DFT results

O6 Sc2 W1 in P4₂/mnm, zirconium replacing scandium (Zr_Sc), under the most favorable growth conditions for the defect | r2SCAN with HSE06 band edges (remark: further charges may be stable) | midgap formation energy -0.72 eV